Calculated properties

Crystal & Symmetry & System & Theory & Remark & Result \\
\hline
tetragonal YOCl & P4/nmm, no. 129 & on the lattice of PrOCl & PET-OMat-S (machine-learned potential) & - & elastic constant C11 93.41 GPa; elastic constant C12 22.40 GPa; elastic constant C13 23.25 GPa; elastic constant C33 -17.56 GPa; elastic constant C44 -4.37 GPa \\
MgCdSe$_{2}$ (magnesium cadmium selenide) & P3m1, no. 156 & on the lattice of MgZnSe2 & LDA & - & elastic constant C11 80.64 GPa; elastic constant C12 100.5 GPa; elastic constant C13 76.16 GPa; elastic constant C33 109.8 GPa; elastic constant C44 6.91 GPa \\
TaNbN$_{2}$ (tantalum niobium nitride) & P3m1, no. 156 & - & PET-OMat-S (machine-learned potential) & - & elastic constant C11 217.1 GPa; elastic constant C12 194.3 GPa; elastic constant C13 195.3 GPa; elastic constant C33 444.3 GPa; elastic constant C44 -75.14 GPa \\
C$_{3}$Si$_{3}$N$_{8}$ & R-3m, no. 166 & - & PET-MAD-S 1.6+D3(BJ) (machine-learned potential) & - & elastic constant C11 603.3 GPa; elastic constant C12 175.0 GPa; elastic constant C13 90.35 GPa; elastic constant C33 948.7 GPa; elastic constant C44 -702.8 GPa \\
Hf$_{5}$MoC$_{4}$ (hafnium molybdenum carbide) & P-3m1, no. 164 & - & MACE-MPA-0 (machine-learned potential) & - & elastic constant C11 334.6 GPa; elastic constant C12 108.6 GPa; elastic constant C13 64.88 GPa; elastic constant C33 296.7 GPa; elastic constant C44 -89.69 GPa \\
Ag2Pb & Fm-3m & - & PET-OMat-S (machine-learned potential) & - & elastic constant C11 43.55 GPa; elastic constant C12 52.92 GPa; elastic constant C44 -9.27 GPa \\
simple cubic Ge & Pm-3m, no. 221 & - & PET-OMat-S (machine-learned potential) & - & elastic constant C11 175.2 GPa; elastic constant C12 30.40 GPa; elastic constant C44 -2.37 GPa \\
cubic Ba1 F3 K1 & Pm$\bar{3}$m, cubic & - & PBEsol & - & elastic constant C11 120.5 GPa; elastic constant C12 4.43 GPa; elastic constant C44 -0.80 GPa \\
BiGaS3 & R3c & - & PBEsol & doubtful: the cell is unstable against strain in DFT & elastic constant C11 97.43 GPa; elastic constant C12 74.43 GPa; elastic constant C13 31.42 GPa; elastic constant C33 67.20 GPa; elastic constant C44 5.24 GPa \\
fcc Cd & - & - & PET-OMat-S (machine-learned potential) & - & elastic constant C11 57.75 GPa; elastic constant C12 29.08 GPa; elastic constant C44 -3.50 GPa \\
ZrSi3C4 & P3m1 & - & MACE-MPA-0 (machine-learned potential) & - & elastic constant C11 300.9 GPa; elastic constant C12 116.5 GPa; elastic constant C13 112.9 GPa; elastic constant C33 393.8 GPa; elastic constant C44 -11.99 GPa \\
AlCoTeSe & P3m1, no. 156 & - & PET-OMat-S (machine-learned potential) & - & elastic constant C11 66.32 GPa; elastic constant C12 59.60 GPa; elastic constant C13 46.19 GPa; elastic constant C33 80.61 GPa; elastic constant C44 -7.28 GPa \\